DFT results

We ran LDA on neutral Al$_{Sb}$ (site 3 of 3) in Al$_5$As$_3$InSb$_3$ (space group P3m1) (36 atoms per supercell) (remark: doubtful: the moment doesn't fit the electron count, so bands are partly filled on this k-mesh) and found that its net spin magnetisation per cell is 0.665 μ_B and its largest single-site spin moment (m$_{max}$) is 0.058 μ_B.
We ran PET-MAD-S 1.6 (machine-learned potential) on Hf$_3$Mo$_2$Si$_4$Zr (space group Amm2) and found that its v$_t$ (polycrystal) is 3.595 km/s and its Θ$_D$ (elastic) is 462.7 K.